Calculated properties

* subsurface interstitial N under the Al-terminated Al3Ta(110) surface, 1.4 N atoms/nm², most stable site up to 2.15 Å deep: BEEF-vdW on rescaled rev-vdW-DF2 geometries (remark: the same calculation in rev-vdW-DF2 missed its lab check on pure metals) N absorption energy E_abs referenced to gas-phase NH₃ − 3/2 H₂ (negative values are exothermic) 1.29 eV, E_rel with respect to N_ads 1.21 eV
* In-Ga-O in the amorphous phase (In:Ga at. ratio 3:1), O atom (bonded to 3 In and 1 Ga; 2.88 Å from the defect) at interstitial H (charge -1; as H on metal; nearest metals In at 1.8 Å, In at 1.9 Å, Ga at 2.8 Å, Ga at 3.2 Å and In at 3.5 Å): r2SCAN (remark: not checked against measurements; a learned potential made the glass; usually not the lowest form at this charge; without the cell's charged background, about 0.2 eV higher per unit of positive charge; with the core hole its sign may differ) O 1s binding energy shift in the initial-state approximation, relative to the O mean in the pristine film -0.11 eV, O 1s BE shift (initial state only, same atom, defective minus pristine) -0.05 eV